We ran DD-r2SCAN on a pair made of a sodium interstitial defect and substitutional gold in diamond cubic silicon (Fd$\bar{3}$m) (lowest formation energy configuration for each q) (remark: the spin is unsure) and found that its (0/−) thermodynamic transition level above the valence band edge is 0.75 eV, its pressure coefficient of the (0/-1) transition level relative to the valence band maximum is 7 meV/GPa and its pressure dependence of the (0/-1) level depth below E$_C$, d(E$_C$ − E$_T$)/dP is -24 meV/GPa.